Computed values

## ordered SrS0.5Te0.5 (R-3m, #166)
AFQMC results
cohesive energy E_c: 4.388 eV/atom